Computed values

When gaseous Mo(cod)(CO)2⁻ (doublet, anion of: dicarbonyl(1,5-cyclooctadiene)molybdenum) is calculated with ωB97X-D3(BJ), the shortest distance from the central molybdenum atom to a ligand carbon atom is 1.949 Å, the longest Mo–C distance from the central atom to a ligand is 2.264 Å, the angle between two Mo–C bonds is 89 deg, the smallest C-Mo-cod angle is 101 degrees and the largest C-Mo-cod angle is 137 degrees.
When gaseous Mo(MeCp)(CO)(NO)⁻ (doublet, anion of: carbonyl(methylcyclopentadienyl)(nitrosyl)molybdenum) is calculated with ωB97X-D3(BJ), the shortest distance from the central molybdenum atom to a ligand carbon atom is 1.934 Å, the longest Mo–C distance from the central atom to a ligand is 2.411 Å, the distance between Mo and N is 1.778 Å, the C-Mo-MeCp angle is 123 degrees, the bond angle ∠(C–Mo–N) is 91 deg and the MeCp-Mo-N angle is 146 degrees.